crystal & symmetry & case & theory & result \\
\hline
cubic magnesium zinc selenide (MgZn7Se8) & F-43m, no. 216 & Co substituting for Mg, ordered alloy & r2SCAN meta-GGA & closest cobalt–selenium distance, charge state +1 2.39 Å; Co displacement from the ideal lattice site, charge state +1 0.01 Å; closest cobalt–selenium distance, charge state 0 2.42 Å; Co displacement from the ideal lattice site, charge state 0 0.01 Å; closest cobalt–selenium distance, charge state -1 2.39 Å; Co displacement from the ideal lattice site, charge state -1 0.13 Å \\
2H-MoSe2 & P63/mmc, no. 194 & Co in an interstitial position & HSE06 hybrid DFT & closest cobalt–selenium distance, charge state +1 2.28 Å; closest cobalt–selenium distance, charge state 0 2.27 Å; closest cobalt–selenium distance, charge state -1 2.30 Å \\